First-principles data

LiNi₂Si in Fm-3m, start: PBEsol by G₀W₀@PBEsol -> lifetime of electrons at 2 eV by G0W0 from PBEsol 5.2 fs, inelastic mean free path of electrons at 2 eV by G0W0 from PBEsol 5.0 nm, lifetime of holes at 2 eV by G0W0 from PBEsol 3.6 fs, inelastic mean free path of holes at 2 eV by G0W0 from PBEsol 0.6 nm, inelastic mean free path of electrons at 5 eV by G0W0 from PBEsol 1.9 nm
BeHgTe₂ in I-42d by r2SCAN+rVV10 -> energy of formation -0.30 eV/atom
spinel Al₂Se₄Zn by DFT-r2SCAN -> bulk modulus 76 GPa; vs expt.: Al2Se4Zn (defect chalcopyrite, I-4): bulk modulus = 43.7 GPa (second-order Birch-Murnaghan fit, high-pressure X-ray diffraction)
Ba₂Sb in I4/mmm, (001) face by r2SCAN+rVV10 -> work function 1.64 eV
fluorite O₂Th, (110) face by r2SCAN+rVV10 -> surface energy 1.47 J/m2
Al2GeS in I-42d by r2SCAN's bands fitted to HSE06's (with spin-orbit coupling) -> band gap of the bands used, in HSE06 with spin-orbit coupling 1.75 eV
SnTe₄Tl₂Zn in I-42m, (110) face by r2SCAN+rVV10 (remark: may be polar) -> surface energy 0.56 J/m2
As₃Se₂ in R-3m by r2SCAN+rVV10 -> net moment 0.00 μB/atom
BFeTb in Pnma by DFT-r2SCAN (remark: 4f moments left out) -> net moment 0.00 μB/atom
inverse trirutile Mn2TeO6 in P21/c by DFT-r2SCAN -> bulk modulus 191 GPa
Sn2Te3 in Pnma, temperature: 300 by Boltzmann equation in the hybrid HSE06+D3 (remark: without scattering by electrons) -> mean lattice thermal conductivity in HSE06 at 300 K 0.83 W/(m K), lattice thermal conductivity in its worst direction at 300 K by the Boltzmann equation in HSE06 0.36 W/(m K), ratio of the best direction's lattice thermal conductivity to the worst's at 300 K by the Boltzmann equation in HSE06 4.55
BaS₃Sn in Pnma by HSE06+D3 -> theoretical least direct gap 1.97 eV, density 5.00 g/cm³, energy above competing phases -31 meV/atom; vs expt.: BaS3Sn (monoclinic): density = 4.14 g/cm³ (experimental)
CuFeO₆Pr₂ in P2₁/c, gap: HSE06, wavelength: 589, thickness: 30 by r2SCAN+U (remark: 4f levels left out) -> theoretical Kane energy of the transition across the least direct gap 1.04 eV
Ba₂LiSn₆ in Cmmm by DFT-r2SCAN -> volume 31.9 Å³/atom
AsRh₂Sn in P2₁/c by DFT-r2SCAN -> net moment 0.00 μB/atom
Ca4Nb2O9 in P-3c1 by DFT-r2SCAN -> volume 13.4 Å³/atom
KSbB2O6 in Cc by DFT-r2SCAN -> shear modulus 34 GPa, Young's modulus 87 GPa
KAu3In4 in P4/mmm by Eliashberg theory (on r2SCAN's linear response, with PBEsol's spin-orbit correction) -> product of λ and the phonons' mean square energy in r2SCAN, with any correction for spin-orbit coupling 45 meV², logarithmic mean energy of the phonons that couple in r2SCAN, with any correction for spin-orbit coupling 6.5 meV
BiCsO₂ in C2/c by DFT-r2SCAN -> theoretical least direct gap 2.75 eV
Au₅Pd₄ in I4/mmm by the bands' velocities (r2SCAN, with PBEsol's spin-orbit correction) -> plasma energy in r2SCAN, with any correction for spin-orbit coupling 5.98 eV
rutile-type ZrO2 in P42/mnm by DFT-HSE06 -> static permittivity 32.2; vs expt.: ZrO2 (phase not stated): static permittivity = 24 (approximate, gate dielectric)
B₄Cr₃LaO₁₂ in R32 by r2SCAN+U -> bulk modulus 185 GPa
GaNaP in C2/m by G₀W₀@r2SCAN, with spin-orbit coupling where it matters, averaged at 300 K, over all directions -> mean hole mass by G0W0 0.641 mₑ
BiScTe₃ in R3m by r2SCAN+rVV10 -> shear modulus 20 GPa, Young's modulus 50 GPa